Computed values

When Ta3Co5B2 [#127] is calculated with DFT-r2SCAN, the misfit strain for the best simple symmetry-preserving match to MgAl2O4(001) is 8.1 %.